DFT results

iridium silicide (IrSi) [Pnma], iridium vacancy (VIr) by DFT-PBEsol (remark: the same calculation in r2SCAN missed its lab check on diffusion in compounds; the perfect crystal would probably distort at 0 K; a lower path may exist; the crystal distorts easily, so it may depend on the cell) => activation energy for migration along [100] 2.71 eV, b-axis migration barrier 2.91 eV, c-axis migration barrier 2.91 eV
molybdenum silicide (Mo₅Si₃) [I4/mcm] by DFT-PBEsol (remark: not checked against measurements) => Schottky defect formation energy per formula unit, non-interacting defects 10.81 eV, formation energy of a well-separated antisite pair 2.70 eV, Mo Frenkel pair formation energy for well-separated defects 7.35 eV, Si Frenkel pair formation energy for well-separated defects 6.42 eV